First-principles data

formula; space group; theory; remark; formation energy from the elements [eV per atom]
Cu3 Ir3 V2; P-4m2; MS2; doubtful: it includes the strain energy of another functional's geometry; -0.17
Ge2ZrTiO8; P-42m; GGA-PBE; -; -2.24